PBE0-D3(BJ)//ωB97X-D3(BJ) gives gaseous RuHCl2⁻ (triplet, anion of: dichlorohydridoruthenium) (remark: the singlet is spin-contaminated, so the true gap is probably about twice this) an electronic energy of the singlet relative to the triplet of 0.33 eV.